First-principles data

[revPBE] Mo1 S4 W1, 2D sheet, uniaxial Δa/a0 = +3.2%, with a the shortest lattice vector: electron affinity = 4.30 eV
[revPBE+SOC] Zn2PBr, sheet (remark: doubtful): electron affinity = 3.73 eV